Computed values

- a-SiO2 surface at a coverage of 4.1 OH/nm², band of the O-H stretch of OH bonded to Hf (the higher in wavenumber of 2 such; one mode per cell) at the reacting site before the step O-H* + O-Hf(OH)3* → (O)2Hf(OH)2* + H2O (earlier: HfCl4 binds at O-H and loses Cl as HCl, then H2O replaces the grafted group's Cl with OH, releasing HCl (three times)), 1.5 nm² surface cell: rev-vdW-DF2 (remark: one small patch, and a learned potential made the glass) mean length of the bonds involved in the stretch 0.963 Å